* ordered Hf0.5Zr0.5O2 (Pc, #7), La at the Hf position next to Al at the Zr position, polar orthorhombic phase, Hf and Zr in alternate (001) planes, charge -2, atom: O with 1 Al at 1.81 Å, 1 Zr at 2.06 Å and 1 La at 2.41 Å, 1.8 Å from the defect: PBEsol ΔSCF on r2SCAN geometries (remark: such values missed their lab check) O 1s core-level shift relative to the same site in the perfect crystal -0.64 eV, ΔE_B(O 1s) relative to the perfect-crystal O site average -0.86 eV
* nitrided SiO2 on the polar faces of 4H-SiC, O atom (bonded to 1 C at 1.42 Å and 1 Si at 1.62 Å with an angle of 138°; 3.0 Å from the defect's centre; 0.6 Å into the amorphous SiO2 from the interface at the C face (000-1) of 4H-SiC) at interstitial H (charge +1; 0.2 Å into the amorphous SiO2 from the interface at the C face (000-1) of 4H-SiC) in a stack: PBEsol ΔSCF on HSE06 geometries (remark: atoms' shifts narrowly missed their lab check; one small model of the interface) ΔE_B(O 1s) relative to the same atom in the defect-free system 0.46 eV, contribution of initial-state effects to the oxygen 1s XPS shift compared with the same atom without the defect 0.49 eV, O 1s chemical shift due to final-state effects, relative to the same atom in the defect-free system -0.03 eV
* interface model of monoclinic HfO2(001) on a-SiO2, O atom (bonded to 1 Si at 1.62 Å and 1 Hf at 2.02 Å with an angle of 149°; 2.5 Å from the defect's centre; 1.3 Å into the amorphous SiO2 from the interface) at an O vacancy with added 2 H (charge +2; 0.9 Å into the monoclinic HfO2 from the interface) in a stack: r2SCAN ΔSCF on HSE06 geometries (remark: atoms' shifts narrowly missed their lab check; one small model of the interface) ΔE_B(O 1s) relative to the same atom in the defect-free system 0.72 eV
* C-type scandium oxide, H in an interstitial position next to a missing O atom, charge +1, atom: O with 4 Sc at 2.02 to 2.18 Å, 4.2 Å from the defect: r2SCAN ΔSCF (remark: such values missed their lab check; the H fills the vacancy) O 1s XPS chemical shift relative to the defect-free host 0.39 eV, O 1s initial-state CLS vs. defect-free bulk 0.38 eV, screening contribution to the O 1s binding-energy shift with respect to the pristine crystal 0.01 eV
* amorphous InGaZnO4 capped with amorphous Al2O3, O atom (bonded to 1 H at 0.97 Å, 1 Zn at 2.15 Å and 2 In at 2.30 to 2.40 Å; bonded to the added H; 6.9 Å into the amorphous InGaZnO4 from the other interface) at an O vacancy with added 2 H (charge +2; 6.8 Å into the amorphous InGaZnO4 from the interface) in a stack: r2SCAN ΔSCF on HSE06 geometries (remark: atoms' shifts narrowly missed their lab check; one small model of the interface; includes a wider rearrangement of the stack; atoms move off their sites) ΔBE(O 1s) vs. the interior mean of defect-free amorphous InGaZnO4 1.94 eV
* amorphous In-Ga-Zn-O (In:Ga:Zn = 4:1:1), O atom (of a hydroxyl; neighbours In at 2.20 Å (which has 6 O), In at 2.32 Å (6 O); H at 0.980 Å; 0.98 Å from the defect) at interstitial H (charge -1; as a hydroxyl; nearest metals In at 2.5 Å, In at 2.7 Å, In at 2.8 Å, In at 3.2 Å and In at 3.3 Å): r2SCAN ΔSCF (remark: a learned potential made the glass; metals trap two of the electrons, and in HSE06 such forms are almost never as stable as charge +1; includes a lasting rearrangement of the glass; without the cell's charged background, about 0.2 eV higher per unit of positive charge) O 1s core-level shift (CLS) from the mean O binding energy in the pristine film 0.50 eV
* SiO2 on Si0.75Ge0.25(110) strained to Si, O atom (bonded to 1 B at 1.35 Å and 1 Si at 1.60 Å with an angle of 151°; bonded to the added B; 4.2 Å into the amorphous SiO2 from the interface) at a Si dangling bond (backed by three O) with B in place of the Si (charge 0; 4.1 Å into the amorphous SiO2 from the interface) in a stack: r2SCAN ΔSCF on HSE06 geometries (remark: atoms' shifts narrowly missed their lab check; one small model of the interface) ΔE_B(O 1s) relative to the same atom in the defect-free system 0.24 eV
* amorphous SiO2 on amorphous InGaZnO4 (model 2), O atom (bonded to 1 H at 0.96 Å, 1 Si at 1.68 Å and 1 In at 2.39 Å; bonded to the added H; 2.0 Å into the amorphous SiO2 from the interface) at interstitial H (charge +1; 2.8 Å into the amorphous SiO2 from the interface) in a stack: r2SCAN ΔSCF on HSE06 geometries (remark: atoms' shifts narrowly missed their lab check; one small model of the interface) ΔE_B(O 1s) relative to the same atom in the defect-free system 3.90 eV
* amorphous Ga-Zn oxide (Ga:Zn = 1:1), O atom (neighbours Ga at 1.81 Å (which has 4 O), Zn at 1.92 Å (4 O), Zn at 2.01 Å (4 O); 3.58 Å from the defect) at an O vacancy holding one H (charge -1; as H on metal; the missing O was bonded to 2 Ga and 2 Zn; nearest metals Ga at 1.7 Å, Zn at 2.1 Å, Ga at 2.3 Å, Zn at 2.4 Å and Zn at 2.8 Å): LAK ΔSCF on r2SCAN geometries (remark: not checked against measurements; a learned potential made the glass; it may ionize in a larger cell; metals trap two of the electrons; without the cell's charged background, about 0.2 eV higher per unit of positive charge) O 1s core-level shift (CLS) from the mean O binding energy in the pristine film -0.65 eV
* amorphous In-Ga-Zn oxide (In:Ga:Zn = 1:3:2), O atom (neighbours Ga at 1.84 Å (which has 4 O), Ga at 1.86 Å (4 O), In at 2.24 Å (5 O); 2.74 Å from the defect) at an O vacancy holding one H (charge +1; as H on metal; the missing O was bonded to 2 In and 1 Ga; nearest metals In at 1.9 Å, In at 2.1 Å, Ga at 2.8 Å, Zn at 3.3 Å and Ga at 3.4 Å): r2SCAN ΔSCF (remark: not checked against measurements; a learned potential made the glass; without the cell's charged background, about 0.2 eV higher per unit of positive charge) O 1s core-level shift (CLS) from the mean O binding energy in the pristine film 0.42 eV
* InGaZnO4 in a low-density amorphous state at 4.75 g/cm³, O atom (neighbours Zn at 1.90 Å (which has 4 O), Zn at 1.95 Å (4 O), In at 2.08 Å (5 O), Zn at 2.15 Å (3 O); 3.63 Å from the defect) at an O vacancy with one H 4.3 Å away (charge +1; as H on metal; the missing O was bonded to 2 In and 1 Ga; the metals nearest to the vacant site are Ga at 1.9 Å, In at 2.4 Å, In at 2.9 Å, Zn at 3.3 Å and Zn at 4.0 Å): r2SCAN ΔSCF (remark: not checked against measurements; a learned potential made the glass; without the cell's charged background, about 0.2 eV higher per unit of positive charge) O 1s core-level shift (CLS) from the mean O binding energy in the pristine film -0.20 eV
* amorphous In-Zn mixed oxide with a molar In-to-Zn ratio of 2:1, O atom (neighbours In at 2.11 Å (which has 5 O), In at 2.15 Å (6 O), In at 2.26 Å (6 O); 2.81 Å from the defect) at an O vacancy with one H 2.5 Å away (charge -1; as H on metal; the missing O was bonded to 4 In; the metals nearest to the vacant site are In at 1.6 Å, In at 1.9 Å, In at 2.4 Å, In at 2.6 Å and Zn at 3.6 Å): r2SCAN ΔSCF (remark: not checked against measurements; a learned potential made the glass; it may ionize in a larger cell; metals trap two of the electrons, and in HSE06 such forms are almost never as stable as charge +1; without the cell's charged background, about 0.2 eV higher per unit of positive charge) O 1s core-level shift (CLS) from the mean O binding energy in the pristine film -0.75 eV
* bare Pd(111), O atom (in OH; bonded to H, and to 2 Pd of the surface; donating an H bond to O) of reacted H2O2 (split into 2 × OH (on Pd)), coverage 0.95 per nm²: PBEsol ΔSCF on r2SCAN+rVV10 geometries (remark: not checked against measurements; other products may be lower) vacuum-referenced O 1s binding-energy shift ΔE_b (adsorbate-free work function φ added) from O attached to H and O in gaseous H2O2 -5.81 eV
* amorphous In-Ga-Zn-O (In:Ga:Zn = 1:2:1), O atom (neighbours In at 2.12 Å (which has 5 O), In at 2.18 Å (5 O), In at 2.19 Å (5 O), In at 2.23 Å (6 O); 2.71 Å from the defect) at an O vacancy (charge +2; the missing O was bonded to 2 In, 1 Ga and 1 Zn; nearest metals In at 2.3 Å, In at 2.5 Å, Ga at 2.5 Å, Zn at 2.5 Å and In at 3.3 Å): LAK ΔSCF on r2SCAN geometries (remark: not checked against measurements; a learned potential made the glass; without the cell's charged background, about 0.2 eV higher per unit of positive charge) O 1s core-level shift (CLS) from the mean O binding energy in the pristine film 0.29 eV
* amorphous In-Zn mixed oxide with a molar In-to-Zn ratio of 1:1, O atom (neighbours Zn at 1.97 Å (which has 4 O), In at 2.11 Å (5 O), In at 2.18 Å (6 O), In at 2.61 Å (4 O); 2.88 Å from the defect) at an O vacancy with one H 2.0 Å away (charge -1; as H on metal; the missing O was bonded to 1 In and 3 Zn; the metals nearest to the vacant site are In at 1.6 Å, Zn at 1.9 Å, Zn at 2.1 Å, Zn at 2.6 Å and Zn at 3.3 Å): r2SCAN ΔSCF (remark: not checked against measurements; a learned potential made the glass; it may ionize in a larger cell; metals trap two of the electrons, and in HSE06 such forms are almost never as stable as charge +1; without the cell's charged background, about 0.2 eV higher per unit of positive charge) O 1s core-level shift (CLS) from the mean O binding energy in the pristine film -0.20 eV
* amorphous In-Ga mixed oxide with a molar In-to-Ga ratio of 1:2, O atom (neighbours Ga at 1.80 Å (which has 4 O), Ga at 1.90 Å (4 O), In at 2.20 Å (5 O); 2.41 Å from the defect) at interstitial H (charge -1; as H on metal; nearest metals Ga at 1.7 Å, In at 1.9 Å, In at 2.4 Å, Ga at 2.9 Å and Ga at 3.4 Å): r2SCAN ΔSCF (remark: not checked against measurements; a learned potential made the glass; usually not the lowest form at this charge; without the cell's charged background, about 0.2 eV higher per unit of positive charge) O 1s core-level shift (CLS) from the mean O binding energy in the pristine film -0.56 eV